First-principles data

cubic LiLuRhSb (F-43m, #216) / LDA / average electron effective mass 3.67 mₑ
orthorhombic Al<sub>8</sub>Sb<sub>7</sub>As (Fmm2, #42) / BLYP / average electron effective mass 0.15 mₑ
trigonal GaB<sub>2</sub>NP<sub>2</sub> (P3m1, #156) / PBEsol / average electron effective mass 0.24 mₑ
orthorhombic InAl<sub>2</sub>B<sub>2</sub>Sb<sub>4</sub>As (Imm2, #44) / r²SCAN / average electron effective mass 0.19 mₑ
tetragonal Ba<sub>2</sub>PbGe<sub>2</sub>O<sub>7</sub> (I4/mmm, #139), external pressure of 10 GPa / PBEsol / average electron effective mass 0.51 mₑ
monoclinic LiCdInSe<sub>3</sub> (Cm, #8) / PBEsol / average electron effective mass 0.14 mₑ
tarbuttite (HZn<sub>2</sub>PO<sub>5</sub>) / r²SCAN / average electron effective mass 0.42 mₑ
Pb6S2SeTe3 (C2/m) / rMGGAC (remark: doubtful) / average electron effective mass 0.18 mₑ
Mg3Hg2Se5 (I-4m2) / PBEsol / average electron effective mass 0.09 mₑ
orthorhombic POBr<sub>3</sub> (Pmn2<sub>1</sub>, #31), keeping the POCl<sub>3</sub> lattice / HSE06+D3 / average electron effective mass 1.31 mₑ
tetragonal Cu<sub>2</sub>InGaS<sub>4</sub> (I-42m, #121), external pressure of 4.5 GPa / r²SCAN / average electron effective mass 0.15 mₑ
CsNa2TaSe4 (I-42m) / PBEsol / average electron effective mass 0.91 mₑ
orthorhombic InSc<sub>3</sub>N<sub>4</sub> (Imm2, #44), keeping the GaSc<sub>3</sub>N<sub>4</sub> lattice / LDA / average electron effective mass 0.54 mₑ
monoclinic Zn<sub>2</sub>Sn<sub>2</sub>P<sub>3</sub>Sb (C2, #5) / PBEsol (remark: doubtful: the gap is so narrow that the bands may be inverted) / average electron effective mass 0.04 mₑ
CO2 (Cmce), at 1 GPa / HSE06 / average electron effective mass 0.72 mₑ
monoclinic Na<sub>5</sub>AgAs<sub>2</sub>S<sub>8</sub> (Pm, #6), ε_[010] = -0.75%, uniaxial / r²SCAN (remark: doubtful) / average electron effective mass 0.46 mₑ
tetragonal LuTaN<sub>2</sub>O (P4mm, #99), external pressure of 10 GPa / r²SCAN / average electron effective mass 0.24 mₑ
tetragonal Rb<sub>2</sub>GeBr<sub>2</sub>I<sub>2</sub> (I4/mmm, #139), biaxially strained by +2% in the (001) plane / LDA / average electron effective mass 0.17 mₑ
tetragonal CaB<sub>2</sub>Se<sub>4</sub> (I4/m, #87) / rVV10 / average electron effective mass 1.08 mₑ
triclinic C<sub>14</sub>H<sub>14</sub>NiO<sub>16</sub> (P-1, #2) / HSE06 / average electron effective mass 2.24 mₑ
tetragonal La<sub>2</sub>TiN<sub>2</sub>S<sub>2</sub> (I4/mmm, #139) / revTPSS (remark: doubtful) / average electron effective mass 0.20 mₑ
orthorhombic SrPtS<sub>2</sub>O (Cmcm, #63) / rMS-RPBEl / average electron effective mass 0.64 mₑ
monoclinic CdHfSi<sub>2</sub>O<sub>7</sub> (C2, #5) / optB86b-vdW / average electron effective mass 0.50 mₑ
tetragonal CsHBr<sub>2</sub> (I4/mcm, #140), sheared by +2.25% between the [110] and [001] axes / r²SCAN / average electron effective mass 0.38 mₑ
trigonal Zn<sub>3</sub>STe<sub>2</sub> (P3m1, #156), ε_[1-100] = +1%, uniaxial / GLLB-SC / average electron effective mass 0.15 mₑ
tetragonal LiCuHgSiS<sub>4</sub> (I-4, #82) / LDA / average electron effective mass 0.21 mₑ
rhombohedral Cd<sub>5</sub>Mg<sub>2</sub>Se<sub>7</sub> (R3m, #160) / r²SCAN / average electron effective mass 0.13 mₑ
cubic Kr (Im-3m, #229) / rVV10 / average electron effective mass 0.43 mₑ [expt.: Kr (solid, Fm-3m): electron mass = 0.5 m_e (from Wannier series of methyl iodide impurity, impurity absorption spectra)]
trigonal Ga<sub>5</sub>Al<sub>3</sub>TeSe<sub>7</sub> (P3m1, #156), external pressure of 6 GPa / HSE06+D3 (remark: doubtful) / average electron effective mass 0.40 mₑ
tetragonal BaSrCa<sub>2</sub>Te<sub>8</sub> (P422, #89) / HLE17 / average electron effective mass 0.48 mₑ
WO3 (Pbcn), +3.6% uniaxial strain along [001], other dimensions held / PBEsol (remark: doubtful: the cell isn't fully relaxed) / average electron effective mass 0.35 mₑ [expt.: unstrained WO3 (P21/c): electron mass = 0.9 m_e (298 K, approximate value)]
tetragonal Ba<sub>2</sub>Cd<sub>2</sub>AsSbF<sub>2</sub> (P4mm, #99) / MGGAC / average electron effective mass 0.25 mₑ